[optB88-vdW//rev-vdW-DF2] MoF6(ads) → MoF5(ads) + F(ads) on the Mo(111) surface (remark: the same calculation in rev-vdW-DF2 missed its lab check; the saddle is mainly another motion than the bond's breaking): activation barrier from the adsorbed reactant = 0.06 eV, energy of the transition state relative to the gas-phase reactant = -3.45 eV
[rev-vdW-DF2] the reaction CH3NHCCH2* → CH2CNHCH2* + H* on Ru(0001) (remark: this method missed its lab check): activation barrier from the adsorbed reactant = 0.69 eV